Li3Ag3F5Br in #156 was studied in DFT (PBEsol), where its density of states within about 0.4 eV of the Fermi level equals 0.083 states/eV per atom.
Within DFT (PBE), the aluminum phosphide AlP2 in #191 is found to have a resistivity times mean free path, ρλ (along c) of 8.640 10⁻¹⁶ Ω m².